Simulation summary

- triclinic Zn₂Si₃₃C₃₅ (P1, No. 1), close pair: optPBE-vdW (remark: doubtful: it includes the strain energy of another functional's geometry) pair interaction energy (negative = attractive) -0.624 eV
- rhombohedral Hf₂NbCr₂C₅ (R3m, No. 160), neutral vacant Nb site, 40-atom cell: GGA-PBEsol electronic DOS in a window of about ±0.4 eV centered on the Fermi energy 0.444 states/eV per atom, DOS spin polarization near EF 24.44 %, largest on-site spin moment 0.978 Bohr magnetons
- cubic NbCr₄Ga (F4̄3m, No. 216), neutral antisite Cr on the Ga sublattice, 24-atom cell: HSEsol electronic DOS in a window of about ±0.4 eV centered on the Fermi energy 0.470 states/eV per atom, DOS spin polarization near EF 16.50 %, net magnetic moment of the simulation cell (spin only) 3.057 Bohr magnetons, largest on-site spin moment 3.296 Bohr magnetons
- cubic Au₃Cu (Pm3̄m, No. 221), Pt-on-Au substitution, 1 in 24: HSE06 (remark: doubtful: it includes the strain energy of another functional's geometry) substitution energy -0.3 eV